[MS2] Ti3AgN2 (space group P63/mmc) (remark: doubtful: it includes the strain energy of another functional's geometry): ΔEf = -1.26 eV atom⁻¹
[HSE06] ZrIr2In (space group P4/mmm): bulk modulus = 215 GPa
[r²SCAN] ZrIn₂Ga (space group I4/mmm), at 1.5 GPa: lattice constant a = 4.087 Å, unit cell dimension c = 9.727 Å, density = 7.985 g/cm3, average nearest-neighbor distance ⟨dNN⟩ = 2.890 Å, shortest Ga–neighbor distance in the first coordination shell = 2.890 Å, longest center-to-vertex distance in the Ga coordination polyhedron = 3.176 Å
[PET-OMat-S+D3(BJ) (machine-learned potential)] SrCa2As2 (space group P-3m1) (remark: without LO-TO splitting): ω_max(Γ) = 219 cm^-1